Simulation summary

LAK on r2SCAN geometries predicts that an O atom (bonded to 2 In and 1 Ga; 2.91 Å from the defect) at an O vacancy holding one H (charge +1; as H on metal; the missing O was bonded to 1 In and 2 Ga; nearest metals Ga at 1.9 Å, Ga at 1.9 Å, In at 2.4 Å, In at 3.4 Å and Ga at 3.5 Å) in non-crystalline In-Ga oxide of metal composition In:Ga = 1:1 (remark: such values missed their lab check; a learned potential made the glass) has a quadrupole coupling C_Q of ¹⁷O of 4.85 MHz.
LAK on r2SCAN geometries predicts that an O atom (bonded to 1 In, 1 Ga and 2 Zn; 3.95 Å from the defect) at an O vacancy (charge +2; the missing O was bonded to 3 In and 1 Zn; nearest metals In at 2.1 Å, In at 2.4 Å, In at 2.7 Å, Zn at 2.8 Å and Zn at 3.4 Å) in amorphous In-Ga-Zn oxide (In:Ga:Zn = 2:1:3) (remark: such values missed their lab check; a learned potential made the glass; includes a lasting rearrangement of the glass) has a quadrupole coupling C_Q of ¹⁷O of 1.71 MHz.
HSE06 on r2SCAN geometries gives an O atom (bonded to 1 Ga and 3 Zn; 2.57 Å from the defect) at an O vacancy with one H 2.5 Å away (charge -1; as H on metal; the missing O was bonded to 1 Ga and 3 Zn; the metals nearest to the vacant site are Ga at 1.6 Å, Zn at 1.6 Å, Zn at 1.7 Å, Zn at 2.5 Å and Ga at 3.2 Å) in amorphous Ga-Zn oxide (Ga:Zn = 1:5) (remark: such values missed their lab check; a learned potential made the glass; metals trap two of the electrons, and in HSE06 such forms are almost never as stable as charge +1) a quadrupole coupling C_Q of ¹⁷O of 4.68 MHz.
HSE06 on r2SCAN geometries predicts that an O atom (bonded to 1 In, 1 Ga and 1 Zn; 3.39 Å from the defect) at interstitial H (charge -1; as a hydroxyl; nearest metals Ga at 2.4 Å, Ga at 2.4 Å, Ga at 2.5 Å, In at 2.6 Å and Ga at 2.8 Å) in amorphous mixed oxide of indium, gallium and zinc in the atomic proportions 1:4:1 (remark: such values missed their lab check; a learned potential made the glass; metals trap two of the electrons, and in HSE06 such forms are almost never as stable as charge +1; includes a lasting rearrangement of the glass) has a quadrupole coupling C_Q of ¹⁷O of -4.88 MHz.
HSE06 on r2SCAN geometries predicts that an O atom (bonded to 1 In and 2 Ga; 3.89 Å from the defect) at an O vacancy holding two H (charge 0; as two H on metals; the missing O was bonded to 4 In; nearest metals In at 2.1 Å, In at 2.2 Å, In at 2.5 Å, In at 2.5 Å and Ga at 3.6 Å) in amorphous mixed oxide of indium, gallium and zinc in the atomic proportions 3:1:2 (remark: such values missed their lab check; a learned potential made the glass) has a quadrupole coupling C_Q of ¹⁷O of 5.22 MHz.
r²SCAN predicts that an O atom (bonded to 2 Ga and 1 Zn; 3.80 Å from the defect) at an O vacancy (charge 0; the missing O was bonded to 1 Ga and 2 Zn; nearest metals Ga at 1.4 Å, Zn at 1.5 Å, Zn at 1.8 Å, Ga at 3.3 Å and Ga at 3.4 Å) in non-crystalline Ga-Zn oxide of metal composition Ga:Zn = 1:1 (remark: such values missed their lab check; a learned potential made the glass) has a quadrupole coupling C_Q of ¹⁷O of 6.06 MHz and a field-gradient asymmetry η of 0.56.
LAK on r2SCAN geometries gives an O atom (bonded to 3 In; 3.13 Å from the defect) at an O vacancy with one H 3.3 Å away (charge -1; as H on metal; the missing O was bonded to 2 Ga and 1 Zn; the metals nearest to the vacant site are Ga at 1.6 Å, In at 2.0 Å, Ga at 2.2 Å, Zn at 3.3 Å and In at 3.7 Å) in amorphous mixed oxide of indium, gallium and zinc in the atomic proportions 10:1:1 (remark: such values missed their lab check; a learned potential made the glass; it may ionize in a larger cell; metals trap two of the electrons, and in HSE06 such forms are almost never as stable as charge +1; includes a lasting rearrangement of the glass) a quadrupole coupling C_Q of ¹⁷O of 4.79 MHz.
HSE06 on r2SCAN geometries predicts that an O atom (bonded to 4 Zn; 3.64 Å from the defect) at interstitial H (charge -1; as a hydroxyl; nearest metals Zn at 2.4 Å, Zn at 2.4 Å, Zn at 2.6 Å, Zn at 2.8 Å and In at 2.9 Å) in non-crystalline In-Zn oxide of metal composition In:Zn = 1:5 (remark: such values missed their lab check; a learned potential made the glass; it may ionize in a larger cell; metals trap two of the electrons, and in HSE06 such forms are almost never as stable as charge +1) has a quadrupole coupling C_Q of ¹⁷O of -3.96 MHz.
HSE06 on r2SCAN geometries gives an O atom (bonded to 1 In and 2 Zn; 3.68 Å from the defect) at an O vacancy holding one H (charge -1; as H on metal; the missing O was bonded to 2 In and 2 Zn; nearest metals Zn at 1.9 Å, In at 2.1 Å, In at 2.3 Å, Zn at 2.7 Å and Zn at 3.2 Å) in non-crystalline In-Zn oxide of metal composition In:Zn = 1:2 (remark: such values missed their lab check; a learned potential made the glass; it may ionize in a larger cell; metals trap two of the electrons, and in HSE06 such forms are almost never as stable as charge +1) a quadrupole coupling C_Q of ¹⁷O of 5.09 MHz.
r²SCAN gives an O atom (bonded to 3 Ga at 1.86 to 1.93 Å) in non-crystalline In-Ga oxide of metal composition In:Ga = 1:5 (defect-free, quenched sample 3) (remark: such values missed their lab check; a learned potential made the glass) a quadrupole coupling C_Q of ¹⁷O of 6.20 MHz and a field-gradient asymmetry η of 0.12.
r²SCAN predicts that an O atom (bonded to 2 In and 2 Zn at 1.96 to 2.30 Å) in non-crystalline In-Zn oxide of metal composition In:Zn = 2:1 (defect-free, quenched sample 8) (remark: such values missed their lab check; a learned potential made the glass) has a quadrupole coupling C_Q of ¹⁷O of 1.89 MHz and a field-gradient asymmetry η of 0.83.
r²SCAN predicts that an O atom (bonded to 2 Ga and 1 Zn; 3.83 Å from the defect) at an O vacancy holding two H (charge 0; as two H on metals; the missing O was bonded to 2 In and 2 Zn; nearest metals In at 2.0 Å, Zn at 2.0 Å, Zn at 2.2 Å, In at 2.7 Å and Ga at 3.3 Å) in a-InGaZnO4 obtained at a quenching rate of 3 K ps⁻¹ (remark: such values missed their lab check; a learned potential made the glass) has a quadrupole coupling C_Q of ¹⁷O of 4.62 MHz and a field-gradient asymmetry η of 0.39.